{"formula": "thallium chromium tin sulfide TlCrSnS4", "sg": "Pm", "xc": "r2SCAN+rVV10", "formation energy [eV per atom]": -0.73}
{"formula": "CuS", "sg": "I4/mmm", "xc": "DFT-PBE", "formation energy [eV per atom]": 0.00, "experiment": "CuS (P63/mmc): formation enthalpy = -53.1 kJ/mol, or -0.275 eV/atom (298 K)"}
{"formula": "intermetallic Ag2AuIn5Bi", "sg": "I-4m2", "xc": "DFT-r2SCAN", "formation energy [eV per atom]": -0.11}
{"formula": "cadmium uranium fluoride Cd2UF7", "sg": "I4/mmm", "xc": "DFT-r2SCAN", "formation energy [eV per atom]": -3.07}
{"formula": "RuSbS", "sg": "F-43m", "xc": "DFT-PBE", "formation energy [eV per atom]": -0.25}
{"formula": "iron titanium tantalum oxide FeTiTaO6", "sg": "P42nm", "xc": "DFT-PBE", "formation energy [eV per atom]": -2.42}
{"formula": "rubidium aluminum carbide RbAlC", "sg": "C2/m", "xc": "r2SCAN+rVV10", "formation energy [eV per atom]": 0.33}
{"formula": "lithium magnesium vanadium fluoride LiMgVF7", "sg": "C2", "xc": "r2SCAN+U", "formation energy [eV per atom]": -3.31}
{"formula": "L10 MnIr", "sg": "P4/mmm", "xc": "DFT-r2SCAN", "formation energy [eV per atom]": -0.47}
{"formula": "Ta3AlC2", "sg": "P63/mmc", "xc": "DFT-PBE", "formation energy [eV per atom]": -0.58}
{"formula": "lithium magnesium gallium selenide LiMg2GaSe4", "sg": "I-4", "xc": "DFT-HSE06", "formation energy [eV per atom]": -1.22}
{"formula": "calcium cobalt silicide Ca2Co2Si", "sg": "Immm", "xc": "DFT-r2SCAN", "formation energy [eV per atom]": -0.16}
{"formula": "zinc telluride ZnTe", "xc": "DFT-PBEsol", "formation energy [eV per atom]": -0.40, "experiment": "formation enthalpy = -0.609 eV/atom (298 K)"}
{"formula": "BaSc2OF6", "sg": "P4/mbm", "xc": "DFT-r2SCAN", "formation energy [eV per atom]": -4.02}
{"formula": "cesium hafnium fluoride Cs2HfF6", "sg": "P-3m1", "xc": "r2SCAN+rVV10", "formation energy [eV per atom]": -3.76}
{"formula": "FeSbO4", "sg": "P-421m", "xc": "r2SCAN+U", "formation energy [eV per atom]": -1.70}